HSE06 hybrid DFT predicts that interstitial N next to interstitial O in diamond cubic Si [Fd-3m] (charge 0, spin 1/2, about Cs symmetry, nucleus: Si with 1 N at 1.72 Å and 2 Si at 2.29 Å, with the most spin) (remark: this charge is never the stable one; the isotropic part lacks core polarization) has a ²⁹Si A-tensor principal component of least magnitude of -134 MHz, a ²⁹Si A-tensor principal component of second-largest magnitude of -134 MHz and a largest-magnitude principal value of the ²⁹Si hyperfine tensor of -284 MHz.